First-principles data

formula & system & theory & remark & result \\
\hline
bare Cu(111) surface & reaction TiI4 → TiI3* + I*, 0.88 nm² cell, gas at 10 Pa & transition-state theory on rev-vdW-DF2//r²SCAN+rVV10 & this method missed its lab check on sticking probabilities & Arrhenius activation energy of the reaction from the adsorbed state at 250 °C 0.18 eV; log10(k/s⁻¹) from the adsorbed state at 250 °C 10.7; log10 of the reverse rate constant in s⁻¹ at 250 °C 9.9; log10 of the forward rate per site in s⁻¹ at 250 °C, ignoring the reverse reaction 4.0 \\
TiN(100) (clean surface) & reaction C8H10N* + H2 → PhNMe2 + H* at a full inhibitor layer of N,N-dimethylaniline (bound by PhNMe2 → C8H10N* + ½ H2; 2.2 per nm²), 1.78 nm² cell & RPBE//r²SCAN+rVV10 & r2SCAN+rVV10 missed its lab check on layers' densities and losses & activation barrier from the adsorbed state 0.93 eV; energy of the transition state with respect to the separated reactants 0.99 eV; reaction energy to the adsorbed products, relative to the separated reactants 0.00 eV; reaction energy including product desorption, relative to the separated reactants -0.67 eV; by-product desorption energy -0.67 eV \\
bare W(110) surface & reaction HfCp(NMe2)3 → C11H22HfN3* + H* (by C-H scission; HfCp(NMe2)3 = (cyclopentadienyl)tris(dimethylamido)hafnium) at a full inhibitor layer of butyltrihydroxysilane (bound by Si(nBu)(OH)3 → SiC4H11O3* + ½ H2; 5.4 per nm²), 1.48 nm² cell & r²SCAN+rVV10 & not checked against measurements; a surface atom is drawn up, over an unknown barrier; from a constrained structure, not a true saddle; its electronic state is in doubt & energy of the transition state with respect to the separated reactants 9.37 eV; activation barrier from the adsorbed state 9.92 eV; increase in TS energy caused by the inhibitor, relative to the uninhibited surface, each at its best site 12.58 eV \\
amorphous HfO$_2$ film surface with an areal OH density of 6.7/nm² & reaction O-H* + HfCp(OMe)3 → O-Hf(OMe)3* + CpH (HfCp(OMe)3 = (cyclopentadienyl)trimethoxohafnium) at a full inhibitor layer of butanethiol (bound by BuSH + OH* → C4H9S* + H2O; 3.3 per nm²), 1.19 nm² cell, gas at 10 Pa & transition-state theory on r²SCAN+rVV10 & not checked against measurements; one patch of a glass that a learned potential made; with estimated vibrations & log10 of the site-normalised net rate (s⁻¹) at 150 °C, parallel reactions not considered -15.9; log10 of the site-normalised net rate (s⁻¹) at 250 °C, parallel reactions not considered -14.3; log10 of the site-normalised net rate (s⁻¹) at 350 °C, parallel reactions not considered -13.1 \\
bare Ru(0001) & reaction [C3H5O]* + Ru(tmm)(CO)3 → [C3H5O]Ru(tmm)(CO)2* + CO (Ru(tmm)(CO)3 = tricarbonyl(trimethylenemethane)ruthenium) at a full inhibitor layer of acetone (bound by acetone → C3H5O* + ½ H2; 4.4 per nm²), 1.57 nm² cell & r²SCAN+rVV10 & not checked against measurements; from a constrained structure, not a true saddle & energy of the transition state with respect to the separated reactants 1.72 eV; activation barrier from the adsorbed state 2.44 eV \\
methylated amorphous SiO2 (a model of SiOCH), with 2.8 Si-CH3 and 1.4 OH per nm², carrying the product of O-H* + Ru(dmpd)2 → O-Ru(dmpd)* + Hdmpd & reaction Ru(dmpd)* + H2 → RuH* + Hdmpd, 1.45 nm² cell, gas at 10 Pa & transition-state theory on HSE06-D3(BJ)//r²SCAN+rVV10 & not checked against measurements; a spin crossing wasn't calculated; one patch of a glass that a learned potential made; the precursor's own reaction is doubtful; the product can fall back, so it assumes a further step that takes 1 s; the slab may have a lower form & log10 of the site-normalised net rate (s⁻¹) at 150 °C, parallel reactions not considered -7.5; log10 of the site-normalised net rate (s⁻¹) at 250 °C, parallel reactions not considered -8.2; log10 of the site-normalised net rate (s⁻¹) at 350 °C, parallel reactions not considered -8.7; log10 of the site-normalised net rate (s⁻¹) at 450 °C, parallel reactions not considered -9.0 \\